Simulation summary

In the lab, Bi (phase not stated) shows a mean surface energy of 0.55 J/m² (523 K, approximate value). Calculations on the (01-12) surface of α-Bi (Bi-terminated, with Bi beneath) with r²SCAN+rVV10 yield a surface energy σ of 0.42 J/m2.
As measured, MnB2 (P6/mmm) has a work function of 4.14 eV (thermionic constant term, thermionic emission). With r²SCAN, we obtain for the (10-11) surface of AlB2-type MnB2 (B-terminated, with Mn beneath) a work function φ of 4.80 eV.
With r²SCAN with HSE06 band edges, we obtain for nitrogen incorporated on the sulfur sublattice in LaCuOS [P4/nmm, tetragonal] (remark: further charges may be stable) a number of singly occupied orbitals in the 0 charge state of 1 and a number of singly occupied orbitals in the -1 charge state of 0.00.
Calculations on a random alloy of In3.833Sc2.167WO12 [R-3] with HSE yield a theoretical band gap in the presence of spin-orbit coupling of 4.32 eV.
With r²SCAN, we obtain for a neutral vacant boron site in Sr2CaBN3 [P4/mmm, tetragonal] (B-rich) a formation energy of 5.00 eV.
With DD-RSH-CAM, we obtain for a vacant copper site in Cu2ZnSnS4 [I-4, tetragonal] (site 2c at 0 0.5 0.25) an acceptor ionization energy (0/−) of 0.06 eV and an E_CBM - E(0/−) of 1.68 eV.
Calculations on Ti migration by the vacancy mechanism in AlAs [F-43m] (zinc-blende, on Al's site, paired with a vacancy of Al, charge -2) with HSE yield a 3D migration energy barrier E_m of 1.68 eV and a maximum saddle-point energy of jumps in which the solute moves of 0.79 eV.
Calculations on a gallium-on-arsenic antisite defect in wurtzite GaAs [P63mc, hexagonal] (in the growth that favours it most) with r²SCAN with HSE06 band edges yield a formation energy with the Fermi level at midgap of 1.18 eV.
Calculations on the (110) surface of Mg3ZnO4 [P4/mmm] (ending in Mg3ZnO4 over Mg3ZnO4, from the bulk band edges) with r²SCAN yield a VBM depth below vacuum of 4.68 eV.
With r²SCAN, we obtain for the (010) surface of Ca5In2N4 [Cmce, orthorhombic] (Ca-terminated, with InN beneath) a work function φ of 3.04 eV.
With r²SCAN+rVV10, we obtain for the (001) surface of LaSn3S6 [P21/m, monoclinic] (Sn-terminated, with S beneath) a surface energy σ of 0.31 J/m2.
With r²SCAN+rVV10, we obtain for PuSbI6 [C2, monoclinic] a m(Pu) of 4.92 μ_B.
With r²SCAN with HSE06 band edges, we obtain for a vacant sulfur site in ZnBe2S3 [Fdd2, orthorhombic] (site 16b at 0.02 0.42 0.62) a ZPL of the conduction-band-to-defect transition (initial charge state +2) of 2.25 eV, a Franck-Condon shift d_FC for capture of an electron by a center of charge +2 of 0.90 eV, an average phonon energy for electron capture in charge state +2 of 25 meV, a HR factor S, lower limit (e⁻ capture, charge state +2) of 36.0, a classical activation energy for non-radiative electron capture by a centre of charge +2 of 0.51 eV and a PL band maximum ħω_max for radiative capture of a CBM electron in charge state +2 of 1.35 eV.
Calculations on terbium incorporated on the cadmium sublattice in BiCdS2Br [C2/m, monoclinic] (site 2c at 0 0 0.5, in the growth that favours it most) with r²SCAN with HSE06 band edges (remark: further charges may be stable) yield an E_f(q = +1, E_F = E_VBM) of -1.60 eV and an E_f(q = 0, E_F = E_VBM) of 0.98 eV.
With r²SCAN+rVV10, we obtain for the (001) surface of SiTe2 [I-42d, tetragonal] (terminated by a half layer of Te, with Si beneath, from the bulk band edges) an electron affinity χ of 4.65 eV.
With r²SCAN+rVV10 with HSE06 band edges, we obtain for promethium incorporated on the indium sublattice in ordered In0.2Al0.8Sb [Imm2, orthorhombic] (in the growth that favours it most) a formation energy with the Fermi level at midgap of 2.25 eV.